Calculated properties

C$_{14}$H$_{12}$CuN$_6$O$_2$S$_2$ (space group P-1) by r²SCAN+rVV10 -> field gradient Vzz (Cu) -11.2 ×10²¹ V/m², field gradient's asymmetry (Cu) 0.28, quadrupole coupling size (Cu) 59.6 MHz, highest NQR line (Cu) 30.2 MHz, field gradient Vzz (O) 10.3 ×10²¹ V/m², field gradient's asymmetry (O) 0.96
AgMnTeO6 (space group P-31c) by r2SCAN -> mean Bader charge (Ag) 1.14 e, mean Bader charge (Mn) 1.99 e, mean Bader charge (Te) 3.39 e, mean Bader charge (O) -1.09 e
C$_{10}$H$_{10}$N$_4$ (space group P2$_1$2$_1$2) by r²SCAN+rVV10 shifted to the HSE06 gap -> refractive index at long wavelengths 1.79, electronic permittivity 3.21, refractive index at 589 nm 1.83, birefringence at long wavelengths 0.363, birefringence at 589 nm 0.410, Abbe number 25
Na$_2$BeSiS$_4$ (space group I-4) by r2SCAN -> distance to the next valence band 0.31 eV
Y2IrZn (space group Amm2) by r2SCAN -> nearest neighbours (Ir–Zn) 2.62 Å, nearest neighbours (Y–Zn) 2.96 Å, nearest neighbours (Y–Ir) 2.99 Å
Ce2N2H (space group P-3m1) by r2SCAN -> mean Bader basin volume (Ce) 18.7 Å³, mean Bader basin volume (N) 15.2 Å³, mean Bader basin volume (H) 9.8 Å³
AgCuIn$_2$Te$_4$ (space group I-42m) by HSE06 -> computed least direct gap 0.72 eV, computed band gap with spin-orbit coupling 0.48 eV, computed least direct gap with spin-orbit coupling 0.48 eV
Ni6Cu5Si (space group Cmmm) by r2SCAN -> electrons per atom (filled shells, Ni 3d) 9.0, band centre from the Fermi level (filled shells, Ni 3d) -1.78 eV, electrons per atom (filled shells, Cu 3d) 9.7, band centre from the Fermi level (filled shells, Cu 3d) -2.90 eV, electrons per atom (filled shells, Si 3p) 3.1, band centre from the Fermi level (filled shells, Si 3p) -5.00 eV
Sr$_3$SnBi$_3$ (space group Pnma) by r²SCAN+rVV10 -> volume 36.8 Å³/atom
LuPdIn (space group P-62m) by r2SCAN -> shear modulus 35.8 GPa, Young's modulus 96.1 GPa, Poisson ratio 0.34, density 10.6 g/cm³, hydrostatic bulk modulus 101 GPa, universal anisotropy index 0.73
Y$_2$In$_2$Al (space group C2/m) by r2SCAN -> mean interband ε2 from 800 to 2500 nm 32
VAs (space group I4$_1$md) by r2SCAN -> sunlight absorbed by an opaque piece 48 %, daylight through a 10 nm film 25 %, width of hyperbolic range 0.00 eV, mean interband ε2 from 800 to 2500 nm 30